DFT results

Task: estimate the GGA-PBEsol result for the band of the N-H stretch of weakly hydrogen-bonded NH bonded to three Al (2 modes per cell) at the reacting site before the step N-H* + SiMe3(NMe2) → N-SiMe3* + HNMe2 on AlN(10-10) with 1 ML NH2 atop surface Al and 1 ML H atop surface N (one per site) (0.9 nm² cell).
Answer: mean internuclear distance r of the bonds taking part in the stretch 1.044 angstrom

Q: What does GGA-PBEsol give for the band of the antisymmetric Si-C stretch of CH3 bonded to Si (mixed with the rock of CH3 bonded to Si; one mode per cell) at the reacting site after the step N-H* + SiMe3Cl → N-SiMe3* + HCl on β-Si3N4(0001) surface terminated with 6.0 NH2 and 6.0 NH per nm² (1.5 nm² cell) (remark: the product may have lower forms)?
A: The mean internuclear distance r of the bonds taking part in the stretch is 1.878 angstrom.

Q: What does rev-vdW-DF2 give for the band of the O-H stretch of OH bonded to Hf (the 3rd highest in wavenumber of 3 such; one mode per cell) at the reacting site before the step Hf-O-H* + HfCl4 → Hf-O-HfCl3* + HCl (earlier: HfCl4 binds at O-H and loses Cl as HCl, then H2O replaces the grafted group's Cl with OH, releasing HCl (three times)) on α-cristobalite SiO2(101) with a single-silanol density of 4.9 nm⁻² (1.6 nm² cell)?
A: The mean internuclear distance r of the bonds taking part in the stretch is 0.973 angstrom.

Q: What does r2SCAN+rVV10 give for the band of the Si-H stretch of SiH bonded to Ge and two Si (one mode per cell) at the reacting site after the step Cl* + H* → HCl(g) (at two bonded surface atoms (Si-Cl and Ge-H)) on otherwise H-saturated Si(110) surface (1.3 nm² cell) (remark: the product may have lower forms)?
A: The mean internuclear distance r of the bonds taking part in the stretch is 1.497 angstrom and the Cartesian interatomic force constant along the bond is 15.6 eV/Å².

Q: What does r2SCAN+rVV10 give for the band of the O-H stretch of weakly hydrogen-bonded OH bonded to Hf and three Mg (2 modes per cell) at the reacting site after the step O-H* + HfCl4 → O-HfCl3* + HCl on hydroxylated MgO(111), with 13.1 bridging OH per nm² (0.9 nm² cell) (remark: the product may have lower forms)?
A: The mean internuclear distance r of the bonds taking part in the stretch is 0.969 angstrom, the Cartesian interatomic force constant along the bond is 46.2 eV/Å² and the H···O hydrogen bond distance is 2.39 angstrom.

Q: What does r2SCAN+rVV10 give for the band of the symmetric Hf-Cl stretch of Cl bonded to Hf (one mode per cell) at the reacting site after the step Ge-H* + HfCl4 → Ge-HfCl3* + HCl on Ge(111) with each topmost Ge atom capped by a single H (1.2 nm² cell) (remark: the product may have lower forms)?
A: The mean internuclear distance r of the bonds taking part in the stretch is 2.299 angstrom and the Cartesian interatomic force constant along the bond is 16.3 eV/Å².

Q: What does GGA-PBEsol give for the band of the antisymmetric Mo-C stretch of C bonded to Mo and O (mixed with the skeletal bend at Hf bonded to seven O; the higher in wavenumber of 2 such; 2 modes per cell) at the reacting site after the step Mo(CO)6 → Mo(CO)5* + CO on hydroxylated m-HfO2(-111) with 2.3 terminal and 2.3 bridging OH groups per nm² (1.3 nm² cell) (remark: the product may have lower forms)?
A: The mean internuclear distance r of the bonds taking part in the stretch is 1.983 angstrom.

Task: estimate the rev-vdW-DF2 result for the band of the C-H stretch of CH bonded to two C and Cu (one mode per cell) at the reacting site after the step aniline → NHPh* + H* (aniline dissociates at a bond to H) on bare Cu(111) (0.9 nm² cell) (remark: the product may have lower forms).
Answer: mean internuclear distance r of the bonds taking part in the stretch 1.097 angstrom

Q: What does r2SCAN+rVV10 give for the band of the Al-F stretch of F bonded to Al (the lower in wavenumber of 2 such; 2 modes per cell) on a-Al2O3 (7.2 F/nm²) (1.1 nm² cell) (remark: one small patch, and a learned potential made the glass)?
A: The mean internuclear distance r of the bonds taking part in the stretch is 1.658 angstrom and the Cartesian interatomic force constant along the bond is 25.5 eV/Å².

Q: What does rev-vdW-DF2 give for the band of the antisymmetric Si-H stretch of SiH3 bonded to Si (one mode per cell) at the reacting site after the step SiH4(g) → SiH3* + H* (at the two atoms of one dimer (bare Si and bare Si)) on clean Si0.5Ge0.5(001)-2×1 (2.5 nm² cell) (remark: the product may have lower forms)?
A: The mean internuclear distance r of the bonds taking part in the stretch is 1.497 angstrom.